DFT results

vdW-DF2 predicts that GaBi2SbTe6 (space group Cm, No. 8) (remark: doubtful: it includes the strain energy of another functional's geometry) has an energy relative to the Pm order with 30% unlike pairs of -17.35 meV/atom.